According to r²SCAN+rVV10, W on Mo's site beside a vacancy of Se in free-standing monolayer 2H-MoSe2 (remark: not checked against measurements) has a binding energy (positive if they attract) (between neutral defects) of 0.01 eV.